crystal	system	functional	remark	result
Si-Si bond breaking by aqueous HF in the presence of acetic acid for silicon modeled as a Si(SiH₃)₂(OH)-SiH₃ cluster	3 additional explicit water molecules, 1 M preassociated etchant, associative pathway	ωB97M-V/SMD//B3LYP-D4	this method missed its lab check	overall free-energy barrier ΔG‡ (25 °C, largest climb from the reactants or any earlier minimum) 86.7 kJ/mol; log₁₀(k_TST/s⁻¹) per bond (25 °C, [preassociated etchant] = 1 M) -2.4
hydrolysis of the Al–Sb bond in the AlSb cluster model Al(OH)₂(H₂O)-SbH₂ by H2O in aqueous solution	neat H₂O, hydrolytic route, 3 added explicit H₂O	ωB97M-V/C-PCM//B3LYP-D4	this method missed its lab check; the metal has fewer neighbors than in many solids, so may react far more easily than its film; the metal may hold too few waters; ωB97M-V's barriers on metals are below measured ones	overall free-energy barrier ΔG‡ (25 °C, largest climb from the reactants or any earlier minimum) 26.5 kJ/mol; base-10 logarithm of the per-bond Eyring rate (s⁻¹) in neat water at 25 °C 8.1
cleavage of the Ge–Si bond by aqueous HF₂⁻ in the GeH(OH)₂-SiH₃ cluster model of SiGe	3 extra explicit H2O, [etchant] = 1 M, direct route, no adduct	LC-ωPBE-D3(BJ)/SMD//B3LYP-D4	this method missed its lab check; ωB97M-V's barriers for Ge and SiGe are far above those from measured etch rates	overall free-energy barrier ΔG‡ (25 °C, largest climb from the reactants or any earlier minimum) 162.6 kJ/mol; decadic logarithm of the Eyring–Polanyi rate per bond in s⁻¹ at 25 °C with etchant at 1 mol dm⁻³ -15.7
the aqueous cleavage of the B-O bond of BF2-OSi(OH)3 (a cluster model of borosilicate glass) by OH⁻	3 further explicit waters, etchant at 1 mol/L, an alternative to the lowest path found, associative path	r2SCAN-D4/SMD//B3LYP-D4	this method missed its lab check; rough, as a constrained structure stands in for a saddle	overall free-energy barrier ΔG‡ (25 °C, largest climb from the reactants or any earlier minimum) 88.9 kJ/mol
aqueous silicon–silicon bond oxidation in the Si(SiH₃)(OH)₂–SiH₃ cluster model of Si with peracetic acid as the oxidizer	multistep oxidation in 1 M etchant with 3 extra explicit solvent waters	ωB97M-V/SMD//B3LYP-D4	this method missed its lab check	overall free-energy barrier ΔG‡ (25 °C, largest climb from the reactants or any earlier minimum) 76.2 kJ/mol; decadic logarithm of the Eyring–Polanyi rate per bond in s⁻¹ at 25 °C with etchant at 1 mol dm⁻³ -0.6; log_10 of the per-bond second-order Eyring rate constant (M⁻¹ s⁻¹) at 25 °C in the dilute limit -0.6
cleavage of the Ge–Si bond by aqueous HF₂⁻ in the Ge(SiH₃)(OH)₂-SiH₃ cluster model of SiGe	explicit solvation by 2 further H2O, 1 mol dm⁻³ etchant, associative mechanism as an alternative to the lowest route found	ωB97M-V/SMD//B3LYP-D4	this method missed its lab check; ωB97M-V's barriers for Ge and SiGe are far above those from measured etch rates	overall free-energy barrier ΔG‡ (25 °C, largest climb from the reactants or any earlier minimum) 132.2 kJ/mol
cleavage of the Ge–Si bond by aqueous HF₂⁻ in the GeH₃-SiH₃ cluster model of SiGe	3 extra explicit H2O, [etchant] = 1 M, direct route, no adduct	DLPNO-CCSD(T)/CBS//B3LYP-D4 plus ωB97M-V/SMD solvation	this method missed its lab check; ωB97M-V's barriers for Ge and SiGe are far above those from measured etch rates	overall free-energy barrier ΔG‡ (25 °C, largest climb from the reactants or any earlier minimum) 175.9 kJ/mol; decadic logarithm of the Eyring–Polanyi rate per bond in s⁻¹ at 25 °C with etchant at 1 mol dm⁻³ -18.0
cleavage of the germanium–hydrogen bond by aqueous F⁻ in germanium modeled as a Ge(GeH₃)₂(OH)–H cluster	explicit solvation by 3 further H2O, 1 mol dm⁻³ etchant, associative mechanism as an alternative to the lowest route found	LC-ωPBE-D3(BJ)/SMD//B3LYP-D4	this method missed its lab check; rough, as a constrained structure stands in for a saddle; ωB97M-V's barriers for Ge and SiGe are far above those from measured etch rates	overall free-energy barrier ΔG‡ (25 °C, largest climb from the reactants or any earlier minimum) 159.6 kJ/mol